Computed values

Task: estimate the DFT (r2SCAN) result for nickel palladium germanide (Ni3PdGe4) in Pm, No. 6.
Answer: calculated band gap 0.0 eV

Task: estimate the hybrid DFT (HSE06) result for rubidium chromium fluoride (RbCr2F7) in P2/m, No. 10.
Answer: calculated band gap 5.2 eV

Q: What does hybrid DFT (HSE06) give for C24H24O18Yb2 in P-1, No. 2?
A: The calculated band gap is 3.8 eV.

Q: What does hybrid DFT (HSE06) give for C4H6CuN3 in I-42d, No. 122?
A: The calculated band gap is 3.7 eV.

Q: What does hybrid DFT (HSE06) give for SrGa2As2O7 in R32, No. 155?
A: The calculated band gap is 5.4 eV.

Task: estimate the hybrid DFT (HSE06) result for mercury indium fluoride (Hg2InF8) in C2/m, No. 12.
Answer: calculated band gap 0.8 eV

Task: estimate the hybrid DFT (HSE06) result for C4H12Cl4FeP in P6_3mc, No. 186.
Answer: calculated band gap 3.9 eV

Q: What does hybrid DFT (HSE06) give for thallium neodymium dysprosium sulfide (Tl4Nd3DyS8) in R-3m, No. 166 (remark: 4f levels left out)?
A: The calculated band gap is 2.1 eV.